{"formula": "HfO2", "sg": "Pca21", "case": "N(O)–N(O), charge +1, spin 1/2, on the O site with 3 Hf at a mean 2.10 Å and the O site with 3 Hf at a mean 2.10 Å, about C1 symmetry, nucleus: Hf with 6 O at 2.10 to 2.31 Å and 1 N at 2.17 Å, 3.04 Å from the atom with the most spin", "xc": "HSE", "remark": "the electron may be partly the host's own; the isotropic part lacks core polarization", "¹⁷⁷Hf Fermi contact hyperfine interaction [MHz]": 83.3, "¹⁷⁷Hf anisotropic hyperfine parameter b (A∥ = a + 2b) [MHz]": 6.83}